At the hybrid DFT (HSE06) level, InAlO3 [P63/mmc, #194] shows a calculated band gap Eg of 2.91 eV.
At the hybrid DFT (HSE06) level, AlBAs2 [P-4m2, #115] (+1.5% isotropic strain within the (001) plane) shows an out-of-plane strain normal to (001) of -0.976 %.